Simulation summary

compound & case & theory & result \\
\hline
product complex (PC) for the silylation RhCl3(g) + SiHCl3(g) → Rh(SiCl3)Cl2(g) + HCl(g) & 2S+1 = 1 & ωB97X-D3(BJ) & total Hirshfeld charge on the first reactant's atoms -0.12 e \\
the reactant complex of the gas-phase protolysis ReCl5 + CH3OH → Re(CH3O)Cl4 + HCl & triplet & ωB97X-V & total Hirshfeld charge on the first reactant's atoms -0.24 e; net spin population on the first reactant's atoms 1.99 \\
entrance-channel complex of the gas-phase RhCl3 + SiH(CH3)3 → RhHCl2 + SiCl(CH3)3 exchange reaction & 2S+1 = 1 & ωB97X-D3(BJ) & total Hirshfeld charge on the first reactant's atoms -0.40 e \\
the product complex of the gas-phase silylation MnCp2 + SiH4 → Mn(SiH3)Cp + CpH & sextet & ωB97X-D3(BJ) & total Hirshfeld charge on the first reactant's atoms 0.22 e; net spin population on the first reactant's atoms 4.94 \\